When Ge8 Pb1 Sn3 (P3m1, No. 156) is calculated with PBEsol, the heat of formation is 0.12 eV/atom. We ran AM05 on Bi1 Cs1 F6 Hg1 (P312, No. 149) and found that its heat of formation is -2.12 eV/atom. We ran r2SCAN on WNbSi2 (P4mm) and found that its heat of formation is -0.29 eV/atom. We ran LDA on ScZn2SbSO5 (P1) (remark: doubtful: it includes the strain energy of another functional's geometry) and found that its heat of formation is -2.01 eV/atom. When Be1 Br4 Cu2 (I-42m, No. 121) is calculated with LDA (remark: doubtful: it includes the strain energy of another functional's geometry), the heat of formation is -0.80 eV/atom. We ran PBEsol on Al1 Cl6 Cs2 Li1 (Fm-3m, No. 225) and found that its heat of formation is -1.89 eV/atom. We ran HSE06 on Ga1 In1 S4 Zn1 (I-4, No. 82) and found that its heat of formation is -0.82 eV/atom. When C4 Ta1 Ti2 W1 (R3m, No. 160) is calculated with PBEsol, the heat of formation is -0.64 eV/atom. When Ge1 Ir1 Ta1 (P-62m, No. 189) is calculated with optPBE-vdW, the heat of formation is -0.31 eV/atom. We ran BEEF-vdW on SnGeSe4 (C2/m) and found that its heat of formation is -0.20 eV/atom. When wurtzite-kesterite Cu2ZnSiS4 is calculated with WC (remark: doubtful: it includes the strain energy of another functional's geometry), the heat of formation is -0.58 eV/atom. When Al2 In1 N6 Sc3 (P-3m1, No. 164) is calculated with LAK (remark: doubtful: it includes the strain energy of another functional's geometry), the heat of formation is -1.38 eV/atom. When Cl6 K2 La1 Rb1 (R3, No. 146) is calculated with WC (remark: doubtful: it includes the strain energy of another functional's geometry), the heat of formation is -2.18 eV/atom. When Br6 Ga1 Lu1 Rb2 (R-3, No. 148) is calculated with HSE06, the heat of formation is -1.77 eV/atom. We ran AM05 on La1 Nb1 S4 (C2/c, No. 15) (remark: doubtful: it includes the strain energy of another functional's geometry) and found that its heat of formation is -1.32 eV/atom. We ran SevenNet-0 (machine-learned potential) on Ir10 Mo1 Ta1 (C2/m, No. 12) and found that its heat of formation is -0.31 eV/atom. We ran r2SCAN on ScInS2 (P63/mmc) and found that its heat of formation is -1.54 eV/atom. We ran PET-OMat-S+D3(BJ) (machine-learned potential) on S5 Se1 Sn2 Zr1 (P3m1, No. 156) and found that its heat of formation is -0.89 eV/atom. When Co2 Re1 Ti3 (P4/mmm, No. 123) is calculated with LDA, the heat of formation is -0.47 eV/atom. We ran WC on Pb3Se2Te (P21/m) (remark: doubtful: it includes the strain energy of another functional's geometry) and found that its heat of formation is -0.54 eV/atom. We ran PBEsol on Ga2 Se1 Te2 (Imm2, No. 44) and found that its heat of formation is -0.36 eV/atom. When I1 Li1 O6 Sr2 (R-3, No. 148) is calculated with SevenNet-l3i5+D3(BJ) (machine-learned potential), the heat of formation is -2.02 eV/atom. We ran AM05 on ordered PtTeSe0.5S0.5 (Pm, No. 6) and found that its heat of formation is -0.35 eV/atom. When Ca2Sn4Se5S (Cmmm) is calculated with mBEEF, the heat of formation is -0.95 eV/atom. When ordered K2S0.5Se0.5 (R-3m, No. 166) is calculated with PET-OMAD-S (machine-learned potential), the heat of formation is -1.09 eV/atom. We ran PET-OMAD-S (machine-learned potential) on B1 Cu2 In1 Se2 Te2 (P1, No. 1) and found that its heat of formation is -0.11 eV/atom. We ran r²SCAN+D3(BJ) on C1 Hf1 N3 V3 (I4mm, No. 107) and found that its heat of formation is -1.17 eV/atom. We ran OFR2 on Ag1 Ba1 Ga3 (I4mm, No. 107) and found that its heat of formation is -0.40 eV/atom. We ran r²SCAN+rVV10 on Hf3ZrCN2 (I4mm) and found that its heat of formation is -1.48 eV/atom. When vacancy-ordered double perovskite Rb2ZrCl6 (Fm-3m) is calculated with PBEsol, the heat of formation is -2.02 eV/atom. We ran r2SCAN on Cd1 P2 (I4_122, No. 98) and found that its heat of formation is -0.18 eV/atom. We ran LDA on In1 Lu1 Zn2 (Fm-3m, No. 225) and found that its heat of formation is -0.26 eV/atom.